Computed values

Within HSE06//r2SCAN+rVV10, the reaction N(surface) + 3/2 Cl2(g) → 3 Cl(surface) + 1/2 N2(g) on β-Si3N4(10-10) after N → 3 Cl substitution at 3.0 sites/nm² on the clean surface (A = 1.32 nm² per surface cell) (remark: not checked against measurements; a rebuilt layer, which a real surface needn't reach; this coverage is unstable against its neighbours, or a lower structure was missed) is found to have a mean ΔE_rxn from zero up to this coverage of -5.81 eV.
gaseous SiH3SiHCl was studied in ωB97M-V//ωB97X-D3(BJ) (remark: not checked against measurements), where its AIE equals 7.26 eV.
N on O's site next to interstitial Zn in wurtzite ZnO (P63mc) (charge +2, spin 1/2, about C1 symmetry, nucleus: Zn with 3 O at 1.88 to 2.04 Å, 1 N at 2.04 Å and 1 Zn at 2.51 Å, 2.04 Å from the atom with the most spin) was studied in r2SCAN on HSE06 geometries (remark: the isotropic part lacks core polarization), where its ⁶⁷Zn isotropic hyperfine interaction A_iso equals -17.8 MHz and its b(⁶⁷Zn) (hyperfine convention A∥ = a + 2b) equals 2.28 MHz.
Within LC-ωPBE-D3(BJ)/SMD//B3LYP-D4, AcOOH-mediated oxidation of the silicon model compound SiF3–Si(SiH3)3 at its Si–Si bond in water (3 additional explicit water molecules, 1 M etchant, stepwise oxidation) (remark: this method missed its lab check) is found to have an activation free energy at 25 °C (largest rise from the reactants or any earlier minimum) of 66.2 kJ/mol and a log10(k_Eyring/s⁻¹) per bond at 25 °C with 1 mol/L etchant of 1.2.
An O atom (neighbours Zn at 1.93 Å (which has 4 O), Zn at 2.11 Å (4 O), In at 2.18 Å (5 O), In at 2.33 Å (5 O); 2.49 Å from the defect) at an O vacancy (charge +2; the missing O was bonded to 1 In and 3 Zn; nearest metals Zn at 2.2 Å, In at 2.3 Å, Zn at 2.5 Å, Zn at 2.5 Å and Zn at 3.4 Å) in a-InGaZnO (In:Ga:Zn = 3:1:2) was studied in HSE06 ΔSCF on r2SCAN geometries (remark: not checked against measurements; a learned potential made the glass; without the cell's charged background, about 0.2 eV higher per unit of positive charge), where its oxygen 1s core-level binding energy minus its mean value in the film without defects equals 0.21 eV.
the reaction hfac* + HI* → Hhfac* + I* on Ru(0001) (Hhfac: hexafluoroacetylacetone (enol), hfac: hexafluoroacetylacetonate) was studied in harmonic transition-state theory on optB88-vdW//rev-vdW-DF2 (remark: the same calculation in rev-vdW-DF2 missed its lab check on barriers; a lower minimum lies just before the saddle), where its log10 of the forward rate constant in site⁻¹ s⁻¹ at 200 °C and unit coverages equals 13.0, its log10 of the forward rate constant in site⁻¹ s⁻¹ at 300 °C and unit coverages equals 13.1 and its log10 of the forward rate constant in site⁻¹ s⁻¹ at 400 °C and unit coverages equals 13.1.
Within ωB97M(2) with measured sublimation enthalpies and rev-vdW-DF2's formation energy of the solid, the reaction 3 Pt(MeCp)(CH3)3(g) + 1/2 Si2Cl6(g) → Pt3Si(s) + 3 cyclo[C(CH2)CHCHCHCH](g) + 9/4 C2H4(g) + 9/2 CH4(g) + 3 HCl(g) (remark: the same calculation in ωB97M-V missed its lab check) is found to have an enthalpy of reaction at 298 K of -0.56 eV.
layered hexagonal (held flat) AlN with Yb on 4.17% of the cation sites (stress-free, one quasi-random Al46Yb2N48 cell) was studied in DFT-PBEsol (remark: not checked against measurements), where its a-axis lattice constant equals 3.328 Å and its lattice constant c equals 4.183 Å.
An O atom (bonded to 1 Ga and 2 Zn; 3.48 Å from the defect) at an O vacancy (charge +2; the missing O was bonded to 1 Ga and 2 Zn; nearest metals Zn at 2.0 Å, Ga at 2.0 Å, Zn at 2.5 Å, Zn at 3.2 Å and Ga at 3.2 Å) in non-crystalline Ga-Zn oxide of metal composition Ga:Zn = 1:5 was studied in LAK on r2SCAN geometries (remark: such values missed their lab check; a learned potential made the glass; the sign means little, as η is near 1), where its nuclear quadrupole coupling constant C_Q of ¹⁷O equals -4.01 MHz.
A gallium-for-aluminum substitution adjacent to a nitrogen vacancy (Ga_Al–V_N) in AlN (charge -1, atom: N with 3 Al at 1.86 to 1.87 Å and 1 Ga at 2.04 Å, 2.0 Å from the defect) was studied in r2SCAN ΔSCF (remark: such values missed their lab check), where its N 1s core-level binding energy shift from the defect-free crystal equals -0.86 eV, its N 1s BE shift due to initial-state effects, relative to the perfect lattice equals -0.51 eV and its screening contribution to the N 1s binding-energy shift with respect to the pristine crystal equals -0.35 eV.
Within DD-RSH-CAM, Na on Sn's site in alpha-SnO (P4/nmm) (remark: this method missed its lab check) is found to have a q_max (stable charge states) of 0.00 e and a minimum stable charge state of -1 e.
the reaction Cu(P(CH3)3)(acac)* + H* → Cu(P(CH3)3)* + Hacac* on Al-terminated θ-CuAl2(001) (Hacac: acetylacetone (enol), acac: acetylacetonate) was studied in harmonic transition-state theory on r2SCAN+rVV10//rev-vdW-DF2 (remark: the same calculation in rev-vdW-DF2 missed its lab check on barriers; the barrier may be far too high, as the path may not begin at the reactant's lowest pose; probably too high; only an estimate, as no saddle converged), where its base-10 logarithm of the per-site reverse rate constant in s⁻¹ at 300 °C and unit coverages equals 2.8.
CH3N(CH2)CH3 on Al-terminated γ-TiAl(110) was studied in RPBE//rev-vdW-DF2 (remark: the same calculation in rev-vdW-DF2 missed its lab check), where its formation energy (gas-phase references: CH4, NH3, H2) equals 3.49 eV.
Within transition-state theory on r2SCAN-D4//PBE0-D3(BJ), the gas-phase reaction GeCl3(OiPr) → GeHCl3 + Me2CO (remark: not checked against measurements) is found to have a log10 k_uni (s⁻¹) in the high-pressure limit at 200 °C of -12.8, a log10 k_uni (s⁻¹) in the high-pressure limit at 300 °C of -8.3 and a log10 k_uni (s⁻¹) in the high-pressure limit at 400 °C of -5.1.
Within HSE06 (partly with r2SCAN force constants) + T-matrix and Boltzmann transport, C on P's site in zinc-blende InP (F-43m) (charge -1, no free-carrier scattering, 1e20 defects/cm³) (remark: the same calculation in r2SCAN missed its lab check on dopants that give free carriers; the defect's scattering is probably a little low) is found to have a phonon thermal conductivity at room temperature with defect-induced force-constant changes but no mass difference of 45.8 W/m·K.
Within LC-ωPBE-D3(BJ)/SMD//B3LYP-D4 with no outer waters, the aqueous conversion of [Ag(NH3)(H2O)3]⁺ (roughly tetrahedral, singlet) to [Ag(NH3)(H2O)]⁺ (linear, singlet) (atom balance closed with H2O(liq)) (remark: not checked against measurements) is found to have a change in standard Gibbs free energy at 25 °C of -18.9 kJ/mol.